Computed values

clean Ru(0001) + 1.3 Br/nm², recoil ejection of Br from the surface, kick along the outward normal to the Br atom, which has 3 Br-Ru bonds to the surface and is outermost, 0.76 nm² cell at 0 K
functional: r2SCAN molecular dynamics
remark: not checked against measurements
estimated final outward KE of ejected Br following a recoil of 3.94 eV: 0.14 eV
estimated final outward KE of ejected Br following a recoil of 5.501 eV: 1.72 eV

a-HfO2 dosed with 7.5 HBr per nm², starting from the bare surface, recoil ejection of Br from the surface, kick along the outward normal to the Br atom, which has no covalent bonds to the surface and lies 2.23 Å below the highest atom, 1.19 nm² cell at 0 K
functional: r2SCAN molecular dynamics
remark: not checked against measurements; a learned potential made the glass
estimated final outward KE of ejected Br following a recoil of 5.44 eV: 0.28 eV
estimated final outward KE of ejected Br following a recoil of 7.377 eV: 2.18 eV